{"compound": "SnMn3As", "space_group": "P-4m2, no. 115", "method": "LDA", "cell volume per atom [Å3/atom]": 17.0}